| Crystal | Symmetry | System | Method | Remark | Result |
|---|---|---|---|---|---|
| cubic Zn3MgO4 | Pm-3m | - | rigid-ion Morse (force field) | - | largest normal-mode wavenumber at the simulation cell's Brillouin-zone center 669.2 1/cm; mixing energy relative to ZnO and MgO in the Fm-3m structure 2.578 meV atom⁻¹ |
| monoclinic In6PAs5 | Cm | neutral V_As (site 2 of 5), relative to the pure elements, supercell of 36 atoms | r²SCAN | doubtful | defect formation enthalpy ΔHf 2.90 eV |